First-principles data

Ti2SnSiO8 (Pmmm) by GGA-PBE -> average electron effective mass 0.80 m0
TiZrMg₂O₆ (P4mm, No. 99) by SCAN -> average electron effective mass 0.50 m0
SnGeSi₂O₈ (P2/m, No. 10) by GGA-PBEsol -> average electron effective mass 0.28 m0
NbAlO₄ (Imm2, No. 44), ε_biax = +1% in the (001) plane by GGA-PBE (remark: doubtful) -> average electron effective mass 1.56 m0
CrI₂ (P2₁, No. 4) by TPSS -> average electron effective mass 0.97 m0
InKCs₂I₆ (Fm3̄m, No. 225), ε_biax = +2.4% in the (001) plane by r²SCAN -> average electron effective mass 0.38 m0
SiO₂ (Pna2₁, No. 33), +1.5% shear, axes [100] and [010] by GGA-PBE -> average electron effective mass 0.55 m0 [expt.: SiO2 (amorphous): electron mass = 0.5 m_e (film, tunnelling effective mass, thermally grown thin oxide, Fowler-Nordheim tunnelling)]
Ca₂KRbF₆ (Fm3̄m, No. 225), +3% [001] uniaxial strain, lateral dimensions fixed by r2SCAN+D4 -> average electron effective mass 0.54 m0
LiAsO₂ (R3̄m, No. 166) by GGA-PBE -> average electron effective mass 0.41 m0
CdZn4S5 (R3m), -1% uniaxial strain along [0001] by DFT-LDA -> average electron effective mass 0.16 m0
GeSi₂N₄ (Pm, No. 6), ε_biax = -0.5% in the (100) plane by GFN1-xTB (tight binding) (remark: doubtful) -> average electron effective mass 1.28 m0
h-BN (P6₃/mmc, No. 194) by r²SCAN -> average electron effective mass 0.54 m0
Cu2InScO4 (P2/m) by r²SCAN -> average electron effective mass 0.64 m0
PbCdS2 (P3m1) by GGA-PBEsol -> average electron effective mass 0.41 m0
GaIn₃Se₃S (P3m1, No. 156) by PBEsol+D3 -> average electron effective mass 0.07 m0
ScGa₃In₂N₆ (P3m1, No. 156) by GGA-PBEsol -> average electron effective mass 0.14 m0